Calculated properties

1. ordered LiIn0.5Al0.5Se0.5S1.5 (P1), ε_biax = +0.8% in the (001) plane: hybrid DFT (HSE06) maximum distance from Li to its first-shell neighbors 2.573 Å, perpendicular strain ε⊥ along the (001) normal -0.971 %
2. AtCl2Li3 (Imm2), ε_biax = -2.4% in the (001) plane: DFT (r2SCAN) maximum distance from Li to its first-shell neighbors 2.410 Å, perpendicular strain ε⊥ along the (001) normal 4.138 %
3. LiTa2 (P21/m), at a pressure of 20 GPa: DFT (r2SCAN) maximum distance from Li to its first-shell neighbors 3.392 Å, volumetric strain -17.49 %
4. ordered Cs0.4Li0.6I (C2/m), at a pressure of 4 GPa: DFT (PBEsol) maximum distance from Li to its first-shell neighbors 3.073 Å, volumetric strain -17.73 %